## RbThS2 in R-3m, no. 166, (10-11)-oriented surface
DFT (r2SCAN) results
work function Φ: 1.55 eV

## BiSI in P-3m1, no. 164, (10-10)-oriented surface
r2SCAN+rVV10 results
γ_surf: 0.30 J/m^2

## orthorhombic SrHfO3 in Pnma, no. 62
G₀W₀@r2SCAN results
theoretical minimum direct gap minus fundamental gap from G0W0, excluding exciton binding: 0.04 eV

## MnFe6Co in R-3m, no. 166
DFT (r2SCAN) results
largest atom-resolved magnetic moment: 3.44 μ_B
Js: 2.61 T
magnitude of the spin polarisation P at the Fermi energy: 44 %
energy of the lowest non-ferromagnetic order relative to the ferromagnetic state: 45 meV per magnetic atom

## MgPdS in F-43m
DFT (r2SCAN) results
enthalpy of formation: -0.66 eV per atom

## NiPt3Zn4 in I4/mmm, no. 139, (112)-oriented surface, no spin
DFT (r2SCAN) results
γ_surf: 1.72 J/m^2

## Ba2Ca2LaFe5O13 in Ima2, no. 46
r2SCAN+U results
magnetic moment: 0.00 μB per atom

## LuNiAs in F-43m
DFT (r2SCAN) results
density: 9.65 g/cm³
energy above the lowest-energy combination of other phases: 123 meV atom⁻¹
E_coh per atom: 4.94 eV per atom